Task: estimate the r2SCAN meta-GGA result for Pd<sub>3</sub>Al<sub>4</sub> (R3) (spin polarization neglected).
Answer: atomic volume 16.8 Å³/atom